Simulation summary

* La2Rh3Si5 (space group No. 72), structure optimized with r2SCAN, axes chosen so that b > a > c: r2SCAN+SOC ballistic conductance per area (across the (001) plane) 0.339 ×10¹⁵ S/m², ballistic conductance per area (across the (100) plane) 0.229 ×10¹⁵ S/m², ballistic conductance per area (across the (010) plane) 0.278 ×10¹⁵ S/m², ballistic conductance per area (across the (110) plane) 0.260 ×10¹⁵ S/m², ballistic conductance per area (across the (101) plane) 0.313 ×10¹⁵ S/m², ballistic conductance per area (across the (011) plane) 0.329 ×10¹⁵ S/m²
* amorphous In-Ga-Zn oxide (In:Ga:Zn = 3:1:2), O atom (bonded to 1 In and 2 Ga; 3.47 Å from the defect) at an O vacancy (charge +2; the missing O was bonded to 2 In and 1 Zn; nearest metals Zn at 2.0 Å, In at 2.3 Å, In at 2.6 Å, Ga at 3.2 Å and Zn at 3.3 Å): HSE06 on r2SCAN geometries (remark: such values missed their lab check; a learned potential made the glass) quadrupole coupling C_Q of ¹⁷O 6.39 MHz
* amorphous HfF4, reaction Hf* + F* + HNMe2(g) → Hf(NMe2)* + HF(g) at a top Hf atom (originally bonded to 6 F), 1.39 nm² cell: rev-vdW-DF2//r2SCAN+rVV10 (remark: not checked against measurements; one site of one small amorphous model) reaction energy of the ligand's uptake 0.77 eV
* the gas-phase dissociation SiOBr⁺ → SiO + Br⁺: ωB97M-V//ωB97X-D3(BJ) (remark: not checked against measurements) dissociation energy at 0 K 3.70 eV
* gaseous Hf(CH2SiMe3)Cl3, name: trichloro(trimethylsilylmethyl)hafnium: B2GP-PLYP-D3(BJ)//ωB97X-D3(BJ) (remark: not checked against measurements) vertical ionization energy 9.73 eV, adiabatic ionization energy (the cation is rearranged) 8.91 eV, vertical electron affinity 0.07 eV, adiabatic electron affinity 0.74 eV, anion vertical detachment energy 1.83 eV
* TaN(10-11) surface reaction H2O* → OH* + H* (ε phase, N-terminated slab): harmonic transition-state theory on r2SCAN+rVV10//rev-vdW-DF2 (remark: the same calculation in rev-vdW-DF2 missed its lab check on barriers) log10 of the forward rate constant in s⁻¹ (200 °C) 11.6, log10 of the forward rate constant in s⁻¹ (300 °C) 11.7, log10 of the forward rate constant in s⁻¹ (400 °C) 11.8, log10 of the backward rate constant in s⁻¹ (300 °C, per site at unit coverages) -5.0, log10 of the reaction probability per collision from the gas (300 °C) 0.0
* TiN(100) (clean surface), C atom (bonded to O and Co, and to Ti of the surface) of intact adsorbed CoCp(CO)2, θ = 0.86 nm⁻²: RPBE ΔSCF on r2SCAN+rVV10 geometries (remark: not checked against measurements; partly dissociated, with a bond stretched by over 18%) core-level C 1s binding-energy shift (relative to C bonded to O and Co in gaseous CoCp(CO)2, after adding the adsorbate-free surface's work function) -4.12 eV
* glassy Si4O5N2, one CO2 molecule, saddle point at the diffusion bottleneck in one simulation cell, ring of 8 Si + 4 N + 4 O, center 1.93 Å from the nearest unperturbed host atom, closest contact d(C–O) = 2.29 Å: r2SCAN+rVV10 (remark: a learned potential made the glass; for the intact gas, which may also react with the glass) harmonic wavenumber of the guest with the glass held still (highest mode) 2400 cm-1, harmonic wavenumber of the guest with the glass held still (2nd highest mode) 1350 cm-1, harmonic wavenumber of the guest with the glass held still (3rd highest mode) 630 cm-1, harmonic wavenumber of the guest with the glass held still (4th highest mode) 560 cm-1, harmonic wavenumber of the guest with the glass held still (5th highest mode) 360 cm-1, harmonic wavenumber of the guest with the glass held still (6th highest mode) 310 cm-1
* ClF3 adsorbed on OH-terminated amorphous Al2O3 (7.2 OH nm⁻²), adsorbed as the whole molecule, 0.90 per square nanometre: RPBE-D3//r2SCAN+rVV10 (remark: not checked against measurements; one small patch, and a learned potential made the glass; the surface is metastable, as it has a lower form; at best metastable, as a reacted form is lower in r2SCAN+rVV10) adsorption energy (negative if bound) -0.98 eV
* gaseous NbO(OtBu)3: PBE0-D3(BJ) shortest Nb-O distance (centre to ligand) 1.706 Å, longest Nb-O distance (centre to ligand) 1.888 Å, intrinsic atomic orbital charge on the central Nb 1.71 e, Bader charge on the central Nb 2.72 e
* an O vacancy with added N near the interface of amorphous HfO2 on amorphous InGaZn4O7, 6.7 Å into the amorphous InGaZn4O7 from interface 1: HSE06 (remark: one site in one model; this method missed its lab check) isotropic N-14 hyperfine coupling of the atom with the most spin (charge state +2) 32.5 MHz
* gaseous 2,3-dimethyl-1,3-butadiene (dmbd), C atom (bonded to 3 H and C; one of 2 alike), free molecule: HSE06 ΔSCF on r2SCAN+rVV10 geometries core-level C 1s binding energy (from the vacuum level, calibrated to one measured line) 290.63 eV, core-level C 1s binding-energy shift (relative to C bonded to 4 H in gaseous CH4) -0.21 eV